Computed values

* AuAsO4 [C2/c]: r2SCAN bulk modulus B 28 GPa